DFT results

* monoclinic Ge5STe4 (010) surface (Cm), 8.1 Å film: HSE06@PBE (remark: doubtful) theoretical lowest direct band-gap energy E_dir 1.088 eV